InGa2 [I4/mmm] by r2SCAN (remark: elastically unstable) => density 6.78 g/cm³
monoclinic HoNaCl₄ [P2/c] by r2SCAN+rVV10 => electron mass (at 4° from c) 1.1 m_e, electron mass (along b) 2.1 m_e, electron mass (at 4° from the normal to the bc plane) 3.2 m_e
orthorhombic NiZr₂Si₃ [Fmmm] by r2SCAN => states at the Fermi level 0.17 per eV per atom
monoclinic Co₂TlRbBr₆ [C2/c] by r2SCAN+U+rVV10 => energy above hull 56 meV/atom, density 4.50 g/cm³, formation energy with spin-orbit coupling -0.933 eV/atom
Y2MnSn2 [C2/m] by r2SCAN => states at the Fermi level per eV per atom of its element (Y 4d) 0.46, states at the Fermi level per eV per atom of its element (Mn 3d) 0.20, states at the Fermi level per eV per atom of its element (Sn 5s) 0.010, states at the Fermi level per eV per atom of its element (Sn 5p) 0.13
orthorhombic Ga₇Cu₅Ba [Imm2] by r2SCAN => width of hyperbolic range 0.00 eV, mean interband ε2 from 800 to 2500 nm 57
MnCu3 [I4/mmm] by r2SCAN => volume 12.3 Å³/atom
PdAu8Zn2 [C2/m] by r2SCAN => reflectance (450 nm) 51 %, reflectance (550 nm) 63 %, reflectance (633 nm) 71 %, reflectance (650 nm) 73 %
RbInH2 [Pnma] by r2SCAN shifted to the HSE06 gap => refractive index at 589 nm (along a) 2.12, refractive index at 589 nm (along b) 6.49, refractive index at 589 nm (along c) 2.12
orthorhombic Pd₇Mg₃P₂ [Cmmm] by r2SCAN => interband ε2 (0.5 eV) 76, interband ε2 (0.75 eV) 59, interband ε2 (1 eV) 47, interband ε2 (1.25 eV) 32, interband ε2 (1.5 eV) 28, interband ε2 (2 eV) 18
NH4FeCl3 [P1] by HSE06 => calculated least direct gap 3.49 eV
monoclinic SnZn₂Ag₈ [P2/m] by r2SCAN => absorption of a small sphere in water (400 to 700 nm) 20 μm²/μm³, absorption of a small sphere in water (700 to 1350 nm) 3.0 μm²/μm³
orthorhombic MoTaBa₂N₅ [Cmc2₁] by r2SCAN => mean electron mass 1.40 m_e
HfNiIrPt [Pmmm] by r2SCAN => states at the Fermi level 0.38 per eV per atom
CuCrTe4 [P2/m] by r2SCAN+rVV10 => sizes of spin moments (with spin-orbit coupling, Cr) 3.08 μB
tetragonal In₂Ag₄Ba [I4/mcm] by r2SCAN => field gradient Vzz (Ba) 15.7 ×10²¹ V/m², field gradient's asymmetry (Ba) 0.00, quadrupole coupling size (Ba) 89.7 MHz, highest NQR line (Ba) 44.8 MHz, field gradient Vzz (Ag) -5.08 ×10²¹ V/m², field gradient's asymmetry (Ag) 0.59
tetragonal Rb₅Se₃ [I4/m] by r2SCAN+rVV10 => electrons per atom (filled shells, Rb 4p) 6.0, band centre from the valence band top (filled shells, Rb 4p) -11.01 eV, electrons per atom (filled shells, Se 4p) 5.2, band centre from the valence band top (filled shells, Se 4p) -0.73 eV
orthorhombic UMnCsS₃ [Cmcm] by r2SCAN+rVV10 => states at the Fermi level per eV per atom of its element (Mn 3d) 0.23, states at the Fermi level per eV per atom of its element (U 6d) 0.30, states at the Fermi level per eV per atom of its element (U 5f) 0.57, states at the Fermi level per eV per atom of its element (S 3p) 0.032
orthorhombic CuLa₃O₆ [Cmc2₁] by r2SCAN => effective density of valence states at 300 K 2.9e+20 per cm³, distance to the next valence band of its spin 0.05 eV, distance to the valence top of the other spin 0.34 eV
tetragonal RhNiTa₂ [P4mm] by r2SCAN => unscreened plasma energy of free electrons 3.87 eV, least unscreened plasma energy over polarisations 2.87 eV, lowest plasmon 16.24 eV, sunlight absorbed by an opaque piece 41 %, daylight through a 10 nm film 18 %, width of hyperbolic range 0.00 eV
monoclinic ZrCu₂Ba₂Se₅ [C2/m] by r2SCAN+rVV10 => distance to the next valence band 0.03 eV
trigonal Sr₃Te₂S [P3̄m1] by r2SCAN+rVV10 => field gradient Vzz (Te) 4.19 ×10²¹ V/m², field gradient's asymmetry (Te) 0.00, field gradient Vzz (S) -1.87 ×10²¹ V/m², field gradient's asymmetry (S) 0.00, quadrupole coupling size (S) 3.13 MHz, highest NQR line (S) 1.57 MHz
Li5Au5Ge2 [R-3m] by r2SCAN => resistivity times mean free path along worst axis 34.5 ×10⁻¹⁶ Ω m²
triclinic C₇H₈AgN₃O₄ [P1̄] by r2SCAN+rVV10 => nearest neighbours (N–H) 1.01 Å, nearest neighbours (C–H) 1.08 Å, nearest neighbours (O–N) 1.24 Å, nearest neighbours (C–O) 1.26 Å, nearest neighbours (C–N) 1.34 Å, nearest neighbours (C–C) 1.37 Å
cubic NiSrSi [P2₁3] by r2SCAN => permittivity at 633 nm (ε1) 1.1, permittivity at 633 nm (ε2) 20
monoclinic PaHg₂Tl₂I₆ [C2/m] by r2SCAN+rVV10 => nearest neighbours (Pa–I) 3.03 Å, nearest neighbours (Tl–I) 3.42 Å, nearest neighbours (Hg–I) 3.65 Å
tetragonal Cu₃BiSr₂O₆ [P4/mmm] by r2SCAN => elastic constant (C11) 226 GPa, elastic constant (C12) 96.1 GPa, elastic constant (C13) 58.9 GPa, elastic constant (C33) 184 GPa, elastic constant (C44) 21.7 GPa, elastic constant (C66) 69.0 GPa
monoclinic YNaGe₂O₆ [C2/c] by r2SCAN shifted to the HSE06 gap => refractive index at 589 nm (at 4° from c) 1.72, refractive index at 589 nm (along b) 1.73, refractive index at 589 nm (nearly perpendicular to the bc plane) 1.75
tetragonal SnAu₄Ag₄ [I4/mmm] by r2SCAN => unscreened plasma energy of free electrons 6.83 eV, least unscreened plasma energy over polarisations 6.77 eV, plasmonic quality −ε1/ε2 at 633 nm 1.8, sunlight absorbed by an opaque piece 22 %, daylight through a 10 nm film 37 %, width of hyperbolic range 0.00 eV
orthorhombic Cd₃Li₁₃ [Amm2] by r2SCAN => states at the Fermi level 0.39 per eV per atom
CoMgSi₂O₆ orthopyroxene by r2SCAN+U => calculated band gap 3.76 eV
CuSeO3 [C2/m] by r2SCAN + spin-orbit coupling => orbital moments (spins along b, Cu) 0.028 μB, orbital moments (spins along [−0.19 0 1], Cu) 0.028 μB